DFT results

MoO(NH2)Cl2* → MoO(HCl)(NH)Cl* on the Mo/N-terminated β-Mo2N(001) surface by optB88-vdW//rev-vdW-DF2 (remark: the same calculation in rev-vdW-DF2 missed its lab check) → activation barrier relative to the adsorbed reactant 2.82 eV
Si vacancy on the Pd/Si-terminated (11-21) surface of Fe2P-type Pd2Si, surface atoms displaced to the lowest-energy structure found in the as-cut cell by r²SCAN + transition-state theory with r²SCAN vibrations (remark: this method missed its lab check on pure metals' adatoms; the vibrations may not be converged with the k-points; may depend on the cell's size; may not be converged with the cell's size; the crystal distorts easily, so it may depend on the cell; may be far off, as the crystal is nearly unstable) → base-10 logarithm of the defect diffusion coefficient (cm²/s) across [11-2] at 300 °C -17.2, base-10 logarithm of the surface mass-transport coefficient δD in cm³ s⁻¹ across [11-2] at 100 °C, stoichiometric material -44.9, base-10 logarithm of the surface mass-transport coefficient δD in cm³ s⁻¹ across [11-2] at 300 °C, stoichiometric material -32.3, base-10 logarithm of the surface mass-transport coefficient δD in cm³ s⁻¹ across [11-2] at 400 °C, stoichiometric material -28.7
GaEt3 adsorbed on Si0.5Ge0.5(100)-(2×1), with one Cl on each dimer atom, coverage 0.82 per nm², reacted: split into GaC4H10Cl (with Cl from the surface, on Cl) and C2H5 (on Ge), 1 Ga-C bond opened by r²SCAN+rVV10 (remark: not checked against measurements; one random arrangement of the alloy; other products may be lower) → reactive chemisorption energy, gas-phase reference (negative = exothermic) -1.58 eV
tetragonal (P42/nmc) ZrO2 with Ge on 6.25% of the cation sites, the dopants occupying adjacent cation planes in turn, normal to the c axis of the polar phase, no applied stress or strain, modeled with a Zr30Ge2O64 cell by DFT-HSE06 (remark: not checked against measurements) → minimum pseudocubic lattice parameter 5.060 angstrom, intermediate pseudocubic lattice constant 5.067 angstrom, max(a_pc, b_pc, c_pc) 5.200 angstrom
added Ir atom in a-TiB2, atom relaxed after insertion at the largest voids, unweighted mean over sites by RPBE on r²SCAN geometries (remark: the same calculation in r2SCAN missed its lab check; a learned potential made the glass; the glass settled further at some sites; some hops end in hardly any well; single hops understate the barrier to diffusion) → minimum migration energy for one hop 1.94 eV, E_sol(TS) of the lowest-barrier hop, ref. bulk Ir 0.92 eV
clean Si(001)-2×1 with rebonded SB steps, reaction SiH3CH3(g) → SiH2CH3* + H* (dissociative adsorption) at two neighbouring rebonded atoms at a step's foot (bare Si and bare Si), 4.73 nm² cell by HSE06-D3(BJ)//r²SCAN+rVV10 (remark: r2SCAN+rVV10 missed its lab check on barriers; a structure isn't fully relaxed; the steps were kept buckled, though a level form with spins is lower in some methods) → reverse activation energy 2.09 eV
dissociative electron ionisation of an isolated Mg(NCO)2 molecule into Mg(NCO)⁺, neutral NCO and 2 outgoing electrons by r²SCAN-D4//ωB97X-D3(BJ) (remark: not checked against measurements) → thermodynamic energy threshold E_thr at 0 K 12.40 eV
gaseous Ni(CO)3(SMe2), name: tricarbonyl(dimethyl sulfide)nickel by r²SCAN-D4//ωB97X-D3(BJ) (remark: not checked against measurements) → anion VDE (anion is a weakly bound complex of fragments) 1.68 eV
wurtzite AlN with Ga on 8.33% of the cation sites, stress-free, one quasi-random Al44Ga4N48 cell by DFT-r2SCAN → static dielectric tensor component ε_11 = ε_22 at constant strain (3 ∥ c) 7.91, c-axis static dielectric constant, strain-clamped 9.26
tetragonal PbTiO3(001) thin film (space group P4mm) with platinum (001) top and bottom electrodes shorted together, 17 cation planes thick, ending in TiO2, fcc Pt strained to fit the film, abrupt single-domain model, with Nb in place of all the outermost cations at its top interface, polarized away from the top interface by r²SCAN+rVV10 (remark: the same calculation in HSE06 missed its lab check) → n-type Schottky barrier with polarisation pointing away from the interface 0.39 eV, E_C − E_F at the interface that the polarisation points towards 0.57 eV, hole SBH at the interface on the tail side of the polarization vector 1.66 eV, hole barrier Φ_h at the interface with positive bound polarization charge 1.48 eV
adsorbed AlH(CH3)2 on NiAl(110) (mixed Al/Ni termination, CO precoverage 8.5 nm⁻²), lateral cell area: 0.94 nm² by rev-vdW-DF2 (remark: this method missed its lab check on clean surfaces; it binds differently on the clean surface) → change in adsorption energy relative to the clean surface (positive = weaker binding) 0.89 eV
AlH2(N(CH3)2)(ads) → AlH2(ads) + N(CH3)2(ads) on Al3Sc(111) (Al/Sc-terminated) by harmonic transition-state theory on RPBE//rev-vdW-DF2 → log10 k_f(200 °C) in s⁻¹ 4.6, log10 k_f(300 °C) in s⁻¹ 6.1, log10 k_f(400 °C) in s⁻¹ 7.2, log10(k_rev/s⁻¹) at 300 °C, per site at unit coverages 7.9, log10 of the reactive sticking coefficient at 300 °C -2.8
theta-Al2O3, H(i)-H(i) associate, charge 0, Cs symmetry, local vibrational mode: the 2nd highest of 5, mainly a rattling of the whole H2 molecule by HSE06 at r²SCAN's lattice → vibrational frequency in the harmonic approximation 1276 cm⁻¹
clean (0001) facet of Ru, reaction C5HF6O2* + H2O → Hhfac + OH* at a full inhibitor layer of hexafluoroacetylacetone (enol) (bound by Hhfac → C5HO2F6* + ½ H2; 2.5 per nm²), at a gas pressure of 10 Pa, in a 1.57 nm² simulation cell by transition-state theory on optB88-vdW//r²SCAN+rVV10 (remark: r2SCAN+rVV10 missed its lab check on layers' densities and losses) → log10 of the back-reaction rate constant in s⁻¹ at 250 °C 12.6, k_B T² d ln k_des/dT for the gaseous product at 250 °C 1.08 eV, log10 k in s⁻¹ for the product desorption step at 250 °C 10.4, log10 of the reactive sticking coefficient at 250 °C -7.4
electron ionization of gaseous NbO(OH)3 with neutral loss of NbO(OH)2 to leave OH⁺ and 2 free electrons by CCSD(T)//ωB97X-D3(BJ) (remark: not checked against measurements) → thermodynamic energy threshold E_thr at 0 K 18.05 eV
*CH2CN + *O → *CHCN + *OH on Co(0001) by RPBE//rev-vdW-DF2 (remark: not checked against measurements) → surface reaction energy ΔE, each adsorbate in its own cell 0.55 eV